HSE06-D3(BJ)//r2SCAN+rVV10 gives the etch step (*O)3Si(OH) + HF(g) + NH3(g) → (*O)3SiF + H2O(g) + NH3(g) (HF replacing OH, with NH3 as the proton's relay) on amorphous SiO2 with 4.1 OH per nm² (at a site where one Si atom starts bonded to O at 1.59, O at 1.61, O at 1.64, O at 1.65 Å, 1.45 nm² cell) (remark: not checked against measurements; one patch of a glass that a learned potential made; one site of one small amorphous model; the surface is metastable, as it has a lower form) a total binding energy of the two co-adsorbed molecules before reaction (negative if bound) of -1.75 eV, a net reaction energy including product desorption, relative to the separated reactants of -0.29 eV, an energy of reaction from the isolated reactants to the adsorbed products, without desorption of -1.49 eV and a total desorption energy of both gaseous products of 1.21 eV.